Simulation summary

When Fe5Pt2PdNi2 (space group Pmmm) is calculated with HSE06 (remark: doubtful: the cells may be in different spin or electronic states, so their differences needn't come from the stated change), the magnetic moment is 1.85 μB per atom.

When neutral zinc on the cadmium site (site 1 of 3) in tetragonal ZnCd6S7 (space group I-4m2) (28-atom host supercell, chemical potentials taken from the elemental phases) is calculated with optB88-vdW, the formation energy is -0.39 eV.

We ran LDA on vacancy-ordered double perovskite rubidium hexachlorozirconate (remark: doubtful: it includes the strain energy of another functional's geometry) and found that its formation energy is -2.15 eV per atom.

We ran r²SCAN on the (001) surface of MoPt2 (space group Immm) (8.3 Å film) and found that its mean distance to the nearest neighbour is 2.704 Å, its distance between the film's outermost nuclei is 6.748 Å and its shortest distance between two atoms is 2.681 Å.

We ran r²SCAN on a neutral gold vacancy defect in tetragonal AuK2Br4 (space group P4/mmm) (cell size N_atoms = 28) and found that its mean outward shift of the defect site's first shell of neighbours is 0.400 Å and its largest shift of a host atom is 0.400 Å.

When hexagonal IrCr (space group P-6m2) is calculated with PBEsol, the volume is 12.7 Å³ per atom.

When orthorhombic BaHfS3 (barium hafnium sulfide) (space group Cmcm) is calculated with PBEsol, the bulk modulus is 59 GPa.

We ran r2SCAN+D3(BJ)-ATM on the cubic GaPdY2 (110) surface (space group Fm-3m) (5.0 Å thick) and found that its theoretical band gap is 0.00 eV.

We ran PBEsol on the orthorhombic PdHfSi (001) surface (space group Pnma) (7.5 Å thick) and found that its surface energy is 2.61 J/m².

We ran BEEF-vdW on hexagonal Al2Ti (space group P63/mmc) (remark: doubtful: it includes the strain energy of another functional's geometry) and found that its formation energy is -0.35 eV per atom.

When orthorhombic SnPb5Se6 (space group Amm2) is calculated with r2SCAN+rVV10, the lattice constant a is 13.20 Å, the lattice constant b is 4.276 Å, the lattice constant c is 11.99 Å, the density is 7.989 g/cm³, the mean distance to the nearest neighbour is 2.796 Å and the mean spacing of the layers is 5.995 Å.

We ran HSE06 on the monoclinic SnK2Br4 (100) surface (space group C2/m) (12.4 Å thick) and found that its theoretical smallest direct gap is 3.787 eV.

We ran r²SCAN on the tetragonal Ru2YGe2 (100) surface (space group I4/mmm) (6.3 Å thick) and found that its surface energy is 2.08 J/m².

When a sheet of GaAlS3 (space group Cmc21) (1 layer) is calculated with LDA, the hole mass (harmonic mean over directions) is 3.221 m_e.

We ran r²SCAN on Y6Cu2ZnAg3 (space group I4mm) and found that its volume is 22.6 Å³ per atom.

When the (110) facet of monoclinic NbP2 (niobium diphosphide) (space group C2/m) (6.0 Å thick) is calculated with PET-OMAD-S (machine-learned potential), the surface energy is 1.66 J/m².

We ran HSE06 on a neutral Se vacancy in Ni2Se3 (space group R-3c) (30-atom cell) and found that its density of states within about 0.4 eV of the Fermi level is 0.420 states/eV per atom.

When the tetragonal NiMgSi (100) surface (space group P4/nmm) (9.6 Å thick) is calculated with WC, the work function is 4.14 eV.

When AgZn2AlS4 (space group I-42m) is calculated with PBEsol, the bulk modulus is 77 GPa.

We ran PBEsol on tantalum on the titanium site in tetragonal CuPt2Ti (space group I4/mmm) (Ta doping level: 20%) and found that its density of states within about 0.4 eV of the Fermi level is 0.394 states/eV per atom.

We ran MACE-MPA-0 (machine-learned potential) on monoclinic Sn2Mg (space group C2/m) (remark: doubtful: it relaxed to a cell whose proportions differ from the given one's by over 8%) and found that its formation energy is -0.04 eV per atom.

We ran LDA on cobalt on the aluminum site in orthorhombic AlCuSTe (space group I212121) (1/8 substitution) and found that its theoretical gap between filled and empty levels is 0.000 eV.

When a neutral gallium vacancy defect in cubic AlGa6InN8 (space group F-43m) (32-atom host supercell, chemical potentials taken from the elemental phases) is calculated with LDA (remark: doubtful: it includes the strain energy of another functional's geometry), the formation energy is 7.88 eV.

We ran rVV10 on a nanosheet of rhombohedral Ta3CSe3 (space group R-3) (thickness of 2 layers) and found that its cleavage energy is 0.51 J/m².

We ran N12 on the orthorhombic Sn2PbTe3 (100) surface (space group Immm) (6.7 Å thick) (remark: doubtful) and found that its work function is 4.02 eV.

When the rhombohedral SnAg6Mg8 (11-20) surface (space group R-3) (8.0 Å thick) is calculated with LDA (remark: doubtful: it includes the strain energy of another functional's geometry), the surface energy is 0.97 J/m².

We ran MACE-MPA-0 (machine-learned potential) on the neutral carbon interstitial in cubic CuTi3 (space group Pm-3n) (titanium-rich, 32 atoms/cell) and found that its formation energy is 0.19 eV.

We ran r²SCAN on the cubic NiSeS (001) surface (space group P213) (8.5 Å thick) and found that its theoretical band gap is 0.00 eV.

We ran r²SCAN on the hexagonal CuNiSr2P2 (11-20) surface (space group P-6m2) (9.9 Å thick) and found that its mean distance to the nearest neighbour is 2.482 Å, its distance between the film's outermost nuclei is 8.191 Å and its shortest distance between two atoms is 2.151 Å.

We ran rev-vdW-DF2 on the tetragonal ZnAgY4 (110) surface (space group P4/mmm) (12.5 Å thick) and found that its theoretical band gap is 0.00 eV.

We ran HSE06 on fluorine on the oxygen site (site 1 of 2) in rhombohedral SnMn2MgO6 (space group R3) (1/24 substitution) and found that its lattice constant a is 5.180 Å, its lattice constant c is 14.13 Å, its mean distance from the doped site to its 4 nearest neighbours is 2.200 Å and its change in volume per atom is 1.333 %.

We ran PBEsol on the (110) surface of CaSn2S3 (space group I4/mmm) (5.7 Å film) and found that its electron affinity is 2.64 eV.